Calculated properties

formula, case, functional, remark, "Cr 2p3/2 core ionization energy (relative to the vacuum level of the surface with no adsorbate, calibrated using one experimental peak) [eV]"
α-cristobalite SiO2(101) slab with single (Q3) silanols at a coverage of 4.9 nm⁻², "Cr atom (in C5CrO5; bonded to 5 C, and to O of the surface) of the adsorbed product of the step Cr(CO)6 → Cr(CO)5* + CO, surface coverage 0.61 nm⁻²", HSE06 ΔSCF on r2SCAN+rVV10 geometries, "its lab check passed, but had no case like this; its calibration, in a metal, may not carry over; the product may have lower forms; less sure for a transition metal in a compound", 580.51